First-principles data

Cd2OS [I-42d] | TASK | calculated band gap 1.61 eV
CaMg2F6 [C2/m] | HSE06 | calculated band gap 9.35 eV